DFT results

rev-vdW-DF2//r2SCAN+rVV10 run on (2×1)-O/W(110) with 1/2 ML of O at 3-fold sites, reaction Ru(EtCp)2 → C14H17Ru* + H* (by C-H scission, with the H going to the surface's O; Ru(EtCp)2 = bis(ethylcyclopentadienyl)ruthenium), lateral cell area: 1.13 nm² (remark: not checked against measurements) finished: reaction energy from the separated reactants to the adsorbed products = -0.62 eV